Simulation summary

compound	space group	case	functional	remark	result
CHCHCHCC(ads) on NbSi2(10-12) with Si termination	-	-	rev-vdW-DF2	this method missed its lab check	ΔEf [CH4(g)/H2(g) reference] 5.01 eV
O vacancy near the interface of HfO2/SiO2 on the Si(001) substrate	-	2.2 Å inside the a-SiO2 layer, measured from interface 4 at the lower Si (001) face, site with 2 Si neighbours	HSE	one site in one model	net magnetic moment (spin only) in charge state +2 0.00 μB; smallest Si-Si interatomic distance across the vacant site (charge state +2) 3.93 Å
polar orthorhombic (Pca21) ZrO2	-	(001) film at -1% biaxial strain, uniform polarization reversal with oxygen crossing the cation planes, through Pbcm	DFT-LDA	the same calculation in r2SCAN+rVV10 missed its lab check; real films switch at far lower fields	forward intrinsic coercive field (maximum-slope estimate from the switching path) 15.0 MV/cm; intrinsic Ec from the steepest slope of the path (backward) 15.0 MV/cm
hydroxylated monoclinic HfO2(-111), with 2.3 terminal OH and 2.3 bridging OH per nm²	-	reaction O-H* + MoOCl4 → O-MoOCl3* + HCl (first ligand exchange), 1.31 nm² cell	transition-state theory on HSE06-D3(BJ)//r2SCAN+rVV10	r2SCAN+rVV10 missed its lab check on barriers; a lower path may exist	log10[k(100 °C)/s⁻¹], starting from the adsorbed state 5.2; log10[k(200 °C)/s⁻¹], starting from the adsorbed state 6.7; log10[k(300 °C)/s⁻¹], starting from the adsorbed state 7.7; log10[k(400 °C)/s⁻¹], starting from the adsorbed state 8.5
H_i in amorphous InGaZnO4 generated with a cooling rate of 3 K/ps	-	168-atom supercell, sample 3	HSE06 (relaxed in HSE06) + transition-state theory with r2SCAN prefactors	a learned potential made the glass; the activation energy is too high, to judge by measurements	activation energy of diffusion for the defect in the +1 charge state, 100–400 °C 1.09 eV; log10 of the diffusion pre-exponential factor D0 in cm²/s, charge state +1, 100 to 400 °C -2.0
initially bare Mo(100), after adsorbing 2.5 N per nm²	-	reaction 1/2 N2(g) → N(surface), 0.79 nm² cell	rev-vdW-DF2//r2SCAN+rVV10	r2SCAN+rVV10 missed its lab check; r2SCAN+rVV10's magnetism here may be an artefact	mean energy change of the reaction on going from zero to this coverage -2.51 eV; mean differential reaction energy over the coverage step from 1.3 per nm² to this coverage -2.61 eV
bcc Mo(110)/TaN(111)/bcc Mo(110) junction with 15 atomic layers of Ta-terminated rock-salt TaN	-	layers given from bottom to top, coincidence supercell of 6:5:6 surface cells, strain ≤ 0.9%, close-packed directions rotated by 19° then 19° from one crystal to the next	LAK + Landauer transport	the same calculation in r2SCAN missed its lab check on sharp joins of pure metals; an idealized interface; a layer is distorted or partly rebuilt	area-normalized resistance 3.14 fΩ m²; mean probability of electron backscattering at the interface 77.7 %; Landauer conductance per unit area 0.2476 ×10¹⁵ S/m²
gaseous ReF5	-	name: rhenium pentafluoride	B2GP-PLYP-D3(BJ)//ωB97X-D3(BJ)	not checked against measurements	vertical ionisation energy (VIE) 10.52 eV; adiabatic IE 10.22 eV; vertical electron affinity 2.09 eV; EA_ad 3.28 eV; negative-ion vertical detachment energy 4.06 eV
freestanding 2H-WSe2 (monolayer, 2% biaxial tensile strain) with one adsorbed Se atom	-	-	r2SCAN+rVV10	-	favored charge state with the Fermi energy at the gap centre 0.00 e
gaseous RuCl(NH2)	-	name: amidochlororuthenium	r2SCAN-D4//ωB97X-D3(BJ)	not checked against measurements	vertical ionisation energy (VIE) 8.52 eV; adiabatic IE 8.24 eV; vertical electron affinity 1.67 eV; EA_ad 1.75 eV
Y-substituted m-phase HfO2 (P21/c) with an Y cation fraction of 6.25% and a compensating O-vacancy fraction of 1.56%	-	epitaxially strained to the (001) plane of the polar phase at +2% biaxial strain, in its own lowest-energy orientation, single Hf30Y2O63 SQS	r2SCAN+rVV10	not checked against measurements	pseudocubic lattice parameter, shortest axis 5.133 Å; intermediate-length cell edge in the pseudocubic setting 5.135 Å; largest of the three pseudocubic cell lengths 5.350 Å
the reaction Ti(CH3)2Cl2* + H* → Ti(CH3)Cl2* + CH4* on Al-terminated Al3Ti(110)	-	-	rev-vdW-DF2	this method puts whole depositions too far uphill	surface reaction energy ΔE, each adsorbate in its own cell -0.17 eV
thermal atomic layer deposition of NiSi on the Ni/Si-terminated (111) surface of NiSi by sequential exposure to Ni(acac)2 and Si3H8	-	doses: 10 Pa for 2 s then 100 Pa for 10 s, with 5 s purges, acac: acetylacetonate	a mean-field microkinetic model on r2SCAN+rVV10//rev-vdW-DF2 (worse than guessing on published processes)	this model missed its lab check; growth from the precursor alone may be false; the model has no sink for the precursor's carbon, so any that stays limits growth; saturation is unsure, as dense layers rebuild the surface; no growth of NiSi, with solid C favoured; that may be false, as this functional puts deposition too far uphill	net Ni loading per cycle at T = 300 °C 0.00 atoms/nm²; net Si loading per cycle at T = 300 °C 0.00 atoms/nm²; net Ni loading per cycle at T = 400 °C 0.00 atoms/nm²; net Si loading per cycle at T = 400 °C 0.00 atoms/nm²
low quartz (SiO2)	-	defect pair of substitutional N on the O site and substitutional C on the O site, charge 0, C1 symmetry, atom: the defect's C, with 1 N and 2 Si as neighbours	r²SCAN	-	single-atom spring constant k_max along the stiffest direction with all other atoms clamped 37.2 eV/Å²; middle eigenvalue of the on-site force-constant matrix with all other atoms held fixed 29.2 eV/Å²; smallest eigenvalue of the on-site force-constant matrix with all other atoms held fixed 7.94 eV/Å²
single Ag atom on S-deficient freestanding monolayer 1T-PtS2, with a closest pair of S atoms removed from the top and bottom surfaces	-	-	rev-vdW-DF2 on r2SCAN+rVV10 geometries	not checked against measurements; the empty opening is metastable	energy barrier for passing through the monolayer from the landing site 1.78 eV
gas-phase reaction Zr(MeCp)(NEtMe)3 → Zr(MeCp)(NEtMe)2 + NEtMe	-	-	a collision-limit estimate on PBE0-D3(BJ)	not checked against measurements	log10 of an upper bound on the high-pressure rate constant in s⁻¹ at 200 °C -15.4; log10 of an upper bound on the high-pressure rate constant in s⁻¹ at 300 °C -9.1; log10 of an upper bound on the high-pressure rate constant in s⁻¹ at 400 °C -4.7
amorphous mixed oxide of indium, gallium and zinc in the atomic proportions 2:1:1	-	Ga atom (bonded to 4 O at 1.81 to 1.88 Å), undefected host, quenched structure no. 1	LAK on r2SCAN geometries	such values missed their lab check; a learned potential made the glass	⁷¹Ga quadrupolar coupling constant C_Q 11.5 MHz
gas-phase dissociation SiH3(hfac)⁻ → SiH2(hfac) + H⁻	-	hfac: hexafluoroacetylacetonato	ωB97M-V//ωB97X-D3(BJ)	not checked against measurements	dissociation energy at 0 K 2.96 eV
gas-phase reaction e + InHF → InH + F⁺ + 2e	-	-	B2GP-PLYP-D3(BJ)//ωB97X-D3(BJ)	not checked against measurements	Eth (thermochemical, 0 K) 20.92 eV
gas-phase reaction BiH2(NHMe) → BiH + MeNH2	-	-	ωB97M-V//PBE0-D3(BJ)	not checked against measurements; the products need a change of spin	enthalpy of activation at 298 K (one step) 150.8 kJ/mol; single-step barrier height in Gibbs free energy at 298 K and 1 bar 151 kJ/mol; single-step barrier height in Gibbs free energy at 500 K and 1 bar 151 kJ/mol; single-step barrier height in Gibbs free energy at 700 K and 1 bar 152 kJ/mol
gas-phase reaction SiH3(NMe2) + HF → SiH2F(NMe2) + H2	-	-	transition-state theory on PBE0-D3(BJ)	not checked against measurements; the barrier from the reactants' complex may be much higher	log10 of the rate per molecule in s⁻¹ at a co-reactant partial pressure of 100 Pa and 200 °C -7.9; log10 of the rate per molecule in s⁻¹ at a co-reactant partial pressure of 100 Pa and 300 °C -6.1; log10 of the rate per molecule in s⁻¹ at a co-reactant partial pressure of 100 Pa and 400 °C -4.8
[Zn(C4H5O6)(H2O)4]+ in aqueous media	-	octahedral, singlet, ligand bound by 1 alcohol OH and 1 carboxyl O, protonated at alcohol O, carboxyl O and coordinated alcohol O; ligand, in any protonation state: L-tartrate	ωB97M-V/SMD//B3LYP-D4 with no outer waters	-	Wiberg bond order of the Zn–O(carboxyl) bond 0.14; Wiberg bond order from Zn to the ligand's alcohol OH 0.09; lowest Zn–OH2 Wiberg bond index 0.10; largest Zn–water Wiberg bond order 0.11
gas-phase dissociation PtHMe3⁺ → PtHMe2 + CH3⁺	-	-	ωB97M-V//ωB97X-D3(BJ)	not checked against measurements	dissociation energy at 0 K 3.75 eV
amorphous mixed oxide of indium, gallium and zinc in the atomic proportions 1:1:4	-	O atom (bonded to 2 In and 1 Zn; to 2 In and 2 Zn without the defect; 2.97 Å from the defect) at interstitial H (charge +1; as a hydroxyl; nearest metals Zn at 2.3 Å, Ga at 2.5 Å, Zn at 2.5 Å, In at 2.6 Å and Zn at 2.9 Å)	r²SCAN	such values missed their lab check; a learned potential made the glass; includes a lasting rearrangement of the glass	¹⁷O quadrupole coupling C_Q (eQV_zz/h) -3.02 MHz; EFG asymmetry parameter η 0.86
aniline adsorbed on Si0.5Ge0.5(100)-(2×1), with one Cl on each dimer atom	-	0.82 intact molecules per nm²	r2SCAN+rVV10	one random arrangement of the alloy	E_def,surf 1.49 eV; adsorbate preparation energy 0.13 eV; adsorbate-slab interaction energy, excluding deformation energies -2.08 eV; nonlocal dispersion component of E_ads -0.45 eV
gas-phase ion-pair formation e⁻ + BCl3(OMe2) → BCl2(OMe2)⁺ + Cl⁻ + e⁻	-	-	r2SCAN-D4//ωB97X-D3(BJ)	not checked against measurements	Eth (thermochemical, 0 K) 6.55 eV
β-Si3N4(0001) termination carrying 6.0 NH2 + 6.0 NH per nm²	-	Hf atom (in C6H23HfN6Ti; bonded to 3 N, and to 4 N of the surface) of the adsorbed product of the step Hf-N-H* + Ti(NMe2)4 → Hf-N-Ti(NMe2)3* + HNMe2 (earlier: HfCl4 binds at N-H and loses Cl as HCl, then NH3 replaces the grafted group's Cl with NH2, releasing HCl (three times)), surface concentration Γ = 0.67 nm⁻²	r2SCAN ΔSCF on r2SCAN+rVV10 geometries	not checked against measurements; the product may have lower forms; less sure for a transition metal in a compound	Hf 4f7/2 binding energy shift relative to Hf bonded to 4 Cl in gas-phase HfCl4 -5.18 eV; initial-state component of the Hf 4f7/2 binding energy shift with respect to Hf coordinated by 4 Cl atoms in gaseous HfCl4 -3.85 eV; final-state relaxation contribution to the Hf 4f7/2 chemical shift from hafnium bonded to 4 chlorine atoms in the free HfCl4 molecule -1.33 eV
amorphous mixed oxide of indium, gallium and zinc in the atomic proportions 3:1:1	-	O atom (bonded to 4 In; 2.87 Å from the defect) at an O vacancy holding two H (charge +2; as one H on metal and a hydroxyl; the missing O was bonded to 3 In and 1 Ga; nearest metals Ga at 1.7 Å, In at 2.3 Å, In at 2.6 Å, In at 2.9 Å and In at 3.3 Å)	LAK on r2SCAN geometries	such values missed their lab check; a learned potential made the glass	¹⁷O quadrupole coupling C_Q (eQV_zz/h) 3.20 MHz
antiparallel bilayer of GaSe-type AlS on H-MoTe2 in AbA CbbC stacking	-	stacking listed bottom to top, anions in uppercase, layers strained to a common in-plane lattice constant	optB86b-vdW	not checked against measurements; sensitive to the choice of valence shells	energy relative to AbA BaaB stacking 13.66 meV per unit cell; vertical distance between the nearest atomic planes of adjacent layers 3.417 Å
amorphous In-Zn oxide (In:Zn = 5:1)	-	O atom (bonded to 4 In at 2.18 to 2.50 Å), defect-free, quenched sample 2	LAK on r2SCAN geometries	such values missed their lab check; a learned potential made the glass	¹⁷O quadrupole coupling C_Q (eQV_zz/h) 4.13 MHz
bare TiN(100)	-	reaction [C4H9O3P]H* + Ru(EtCp)2 → [C4H9O3P]Ru(EtCp)* + EtCpH (Ru(EtCp)2 = bis(ethylcyclopentadienyl)ruthenium) at a full inhibitor layer of butylphosphonic acid (bound by BuPO3H2 → PC4H10O3* + ½ H2; 5.6 per nm²), 1.78 nm² cell, gas at 10 Pa	transition-state theory on rev-vdW-DF2//r2SCAN+rVV10	not checked against measurements; from a constrained structure, not a true saddle; its electronic state is in doubt; with estimated vibrations	kB T² d ln k/dT for the reaction from the adsorbed state at 250 °C 9.30 eV; log k (base 10, k in s⁻¹) for the surface reaction from the adsorbed state at 250 °C -76.1
zinc-blende AlAs	F-43m	S on As's site, charge +1, no free-carrier scattering, 1e20 defects/cm³	PBEsol (partly with r2SCAN force constants) + T-matrix and Boltzmann transport	the same calculation in r2SCAN missed its lab check on dopants that give free carriers; the defect's scattering is probably a little low	κph at 300 K for a 20 nm phonon-boundary scattering length 6.85 W/m-K; κph at 300 K for a 100 nm phonon-boundary scattering length 15.5 W/m-K; κph at 300 K for a 1000 nm phonon-boundary scattering length 32.0 W/m-K